Computed values

compound & space group & functional & result \\
\hline
BaMg2FeH8 & P-3m1 & r²SCAN & effective mass of conduction electrons within the a–b plane 0.83 mₑ; electron effective mass along [001] 0.72 mₑ \\
CuMgMn3O8 & C2/m & r2SCAN+U & electron effective mass along [001] 1.4 mₑ; b-axis electron effective mass 4.3 mₑ; conduction-band effective mass along the bc-plane normal 23 mₑ \\
Rb2Ag2SeS & Amm2 & r2SCAN+rVV10 & electron mass parallel to the a-axis 0.35 mₑ; b-axis electron effective mass 0.66 mₑ; electron effective mass along [001] 0.71 mₑ \\
K2Cr2O7 & P-1 & r²SCAN & electron effective mass m$_{e}$* at 10° to [1−10] 27 mₑ; electron effective mass m$_{e}$* at 15° to [110] 39 mₑ \\
PbTlSeI & R3m, #160 & r2SCAN+rVV10 & effective mass of conduction electrons within the a–b plane 0.36 mₑ; electron effective mass along [001] 0.69 mₑ \\
Sr$_{3}$Ge$_{2}$P$_{4}$ & P2$_{1}$/c, #14 & r2SCAN+rVV10 & effective mass m$_{n}$* for electrons 5° away from the a axis 0.42 mₑ; electron effective mass m$_{e}$* at 5° from the (001) normal 0.65 mₑ; b-axis electron effective mass 3.2 mₑ \\
Ca1 O8 P2 Sr1 V1 & #2 & r2SCAN+U & electron effective mass m$_{e}$* at 23° to [1−10] 0.57 mₑ; electron effective mass m$_{e}$* at 8° from the (001) normal 0.83 mₑ; electron effective mass m$_{e}$* at 14° to [110] 0.88 mₑ \\
Co$_{3}$Hg$_{2}$O$_{8}$ & P-1, #2 & r2SCAN+U & effective mass m$_{n}$* for electrons 2° away from the a axis 1.9 mₑ; electron effective mass m$_{e}$* at 20° to [01−1] 3.5 mₑ; electron effective mass m$_{e}$* at 16° to [011] 6.6 mₑ \\
rhombohedral SmOF & - & r²SCAN & effective mass of conduction electrons within the a–b plane 0.83 mₑ \\
SnScTlS$_{3}$ & Cmcm, #63 & r2SCAN+rVV10 & electron mass parallel to the a-axis 0.33 mₑ; b-axis electron effective mass 1.3 mₑ; electron effective mass along [001] 3.1 mₑ \\
KNH$_{2}$SO$_{3}$ & Pbcm, #57 & r²SCAN & electron effective mass along [001] 0.51 mₑ; b-axis electron effective mass 0.56 mₑ; electron mass parallel to the a-axis 0.56 mₑ \\
Na2In2SeS3 & C2 & r2SCAN+rVV10 & electron effective mass at 2° from the normal to the bc plane 0.28 mₑ; electron mass transverse to that direction 0.29 mₑ \\
C14H12O10Pb2S2 & P21/c & r2SCAN+rVV10 & electron effective mass m$_{e}$* at 2° from the (001) normal 2.7 mₑ; effective mass m$_{n}$* for electrons 2° away from the a axis 14 mₑ; b-axis electron effective mass 20 mₑ \\
ThTeO$_{5}$ & C2/c, #15 & r²SCAN & conduction-band effective mass along the bc-plane normal 0.40 mₑ; b-axis electron effective mass 0.51 mₑ; electron effective mass along [001] 0.76 mₑ \\
MgAg$_{2}$Li$_{2}$F$_{6}$ & C2/m, #12 & r²SCAN & electron effective mass m$_{e}$* at 5° from the (001) normal 0.61 mₑ; b-axis electron effective mass 0.75 mₑ; effective mass m$_{n}$* for electrons 5° away from the a axis 0.84 mₑ \\
WCdBa$_{2}$O$_{6}$ & C2/m, #12 & r²SCAN & b-axis electron effective mass 1.9 mₑ; electron m* at 9° relative to the c axis 2.0 mₑ; electron effective mass at 9° from the normal to the bc plane 2.2 mₑ \\